First-principles data

Compound, Space group, System, Method, Remark, Formation energy per atom [eV per atom], experiment
Ag7 Cu1, I4/mmm, -, DFT (r2SCAN), doubtful: it includes the strain energy of another functional's geometry, 0.1, -
NbCu2, Immm, -, DFT (r2SCAN), -, 0.1, -
Al1 Sb1 Se4, P2/m, -, HSE06+D3(BJ), doubtful: it includes the strain energy of another functional's geometry, -0.4, -
KH2PO3Te, Cm, -, WC, -, -1.4, -
Cd1 Ga1 Rh8 Sc4 Zn2, I4/mmm, -, DFT (r2SCAN), -, -0.8, -
Ti2NbAl5, I4/mmm, -, RPA@r²SCAN, -, -0.4, -
indium monoantimonide, Pmna, -, optB88-vdW, doubtful: it includes the strain energy of another functional's geometry, 0.1, InSb (F-43m): formation enthalpy -7.44 kcal/mol (298 K)
Ag1 P1 S1, Pnma, -, DFT (PBEsol), -, -0.1, -
As1 Ga2 In1 N1 P1, Pm, "Pm chemical order, 67% hetero-pairs", DFT (PBEsol), -, -0.2, -
Al4 Co1 Ni2 Pt1, Amm2, -, TM, doubtful: it includes the strain energy of another functional's geometry, -0.7, -
Cr5 Si1, P-3m1, -, mBEEF, doubtful: it includes the strain energy of another functional's geometry, 0.1, -
TaIr3Al2, P4/mmm, -, PET-OMAD-S (machine-learned potential), -, -0.8, -
Re4 S2 Se5 Te1, P3m1, -, DFT-LDA, -, -0.1, -
Al2 C1 Hf6, Fm-3m, -, SevenNet-0 (machine-learned potential), -, -0.5, -
La6 Pb2 Si1, Amm2, -, SevenNet-l3i5 (machine-learned potential), doubtful, -0.5, -
ordered KBr0.8I0.2, C2/m, -, DFT (PBEsol), -, -1.8, -
Zr8Pt, I4/mmm, -, SCAN+rVV10, doubtful: it includes the strain energy of another functional's geometry, -0.2, -
Cu3 Ti2 W2, P3m1, -, r²SCAN+SOC, doubtful: it includes the strain energy of another functional's geometry, 0.1, -
Al4 Co2 Rh1 Ru1, I4/mmm, -, PET-OMat-S (machine-learned potential), -, -0.7, -
As1 Au1 O6 Sr2, C2/m, -, hybrid DFT (HSE06), -, -1.7, -
Si4 Ta1 Zr5, P4/m, -, BEEF-vdW, doubtful: it includes the strain energy of another functional's geometry, -0.9, -
lithium iodide, P6_3/mmc, -, RPA@r²SCAN, doubtful: it includes the strain energy of another functional's geometry, -1.5, "LiI (Fm-3m): formation enthalpy -64.8 kcal/mol (single crystal, 298 K)"
Al2 Cu1 N1 Se2, I-4m2, -, WC, doubtful: it includes the strain energy of another functional's geometry, -0.7, -
MgIn2GaSn2, Ibam, -, r²SCAN+D3(BJ), -, 0.0, -